Simulation summary

[a photovoltaic cell's simulation (drift-diffusion, with HSE06's gap and AMSET on r²SCAN's bands)] Li2TeS3 (P21/c, #14): monochromatic cell efficiency η at 520 nm = 39.9 %, fill factor (FF) under a 520 nm laser = 85 %, Isc per watt of incident laser power at 520 nm = 406 mA/W, Voc under 520 nm laser irradiation = 1.16 V
[a photovoltaic cell's simulation (drift-diffusion, with HSE06's gap and AMSET on r²SCAN's bands)] BiInTe (Pnma): monochromatic cell efficiency η at 520 nm = 1.69 %, fill factor (FF) under a 520 nm laser = 41 %, Isc per watt of incident laser power at 520 nm = 419 mA/W, Voc under 520 nm laser irradiation = 0.10 V
[a photovoltaic cell's simulation (drift-diffusion, with HSE06's gap and AMSET on r²SCAN's bands)] LiSi3P3 (Pmc21): monochromatic cell efficiency η at 520 nm = 32.8 %, fill factor (FF) under a 520 nm laser = 77 %, Isc per watt of incident laser power at 520 nm = 406 mA/W, Voc under 520 nm laser irradiation = 1.05 V
[a photovoltaic cell's simulation (drift-diffusion, with HSE06's gap and AMSET on r²SCAN's bands)] PtSe (P42/mmc, #131): monochromatic cell efficiency η at 520 nm = 19.1 %, fill factor (FF) under a 520 nm laser = 77 %, Isc per watt of incident laser power at 520 nm = 393 mA/W, Voc under 520 nm laser irradiation = 0.63 V
[a photovoltaic cell's simulation (drift-diffusion, with HSE06's gap and AMSET on r²SCAN's bands)] AgGaTeS (Cc, #9): monochromatic cell efficiency η at 520 nm = 41.9 %, fill factor (FF) under a 520 nm laser = 85 %, Isc per watt of incident laser power at 520 nm = 412 mA/W, Voc under 520 nm laser irradiation = 1.19 V
[a photovoltaic cell's simulation (drift-diffusion, with HSE06's gap and AMSET on r²SCAN's bands)] KSi3As3 (Pbam, #55): monochromatic cell efficiency η at 520 nm = 33.2 %, fill factor (FF) under a 520 nm laser = 74 %, Isc per watt of incident laser power at 520 nm = 313 mA/W, Voc under 520 nm laser irradiation = 1.43 V
[a photovoltaic cell's simulation (drift-diffusion, with HSE06's gap and AMSET on r²SCAN's bands)] LaAsP4 (P21/m): monochromatic cell efficiency η at 520 nm = 4.79 %, fill factor (FF) under a 520 nm laser = 56 %, Isc per watt of incident laser power at 520 nm = 402 mA/W, Voc under 520 nm laser irradiation = 0.21 V
[a photovoltaic cell's simulation (drift-diffusion, with HSE06's gap and AMSET on r²SCAN's bands)] CaZnSiO4·H2O (Cc, #9): monochromatic cell efficiency η at 520 nm = 0.00 %
[a photovoltaic cell's simulation (drift-diffusion, with G0W0's gap and AMSET on r²SCAN's bands)] Tl2GeS3 (P-1, #2), light: 520, lifetime: 1, gap: G0W0, bands: semilocal: monochromatic cell efficiency η at 520 nm = 0.00 %